dhcp aluminium, +0.75% (0001) biaxial strain / LDA / density of states within about 0.2 eV of the Fermi energy: 0.395 states/eV per atom / Fermi velocity averaged over the Fermi surface: 13.01 10⁵ m/s / energy difference ΔE with respect to the unstrained lattice: 1.032 meV atom⁻¹ / average of the two in-plane principal stresses (tension taken as positive): 1.279 GPa
intermetallic MoRh (Cmmm) / r2SCAN / density of states within about 0.2 eV of the Fermi energy: 0.862 states/eV per atom / Fermi velocity averaged over the Fermi surface: 3.644 10⁵ m/s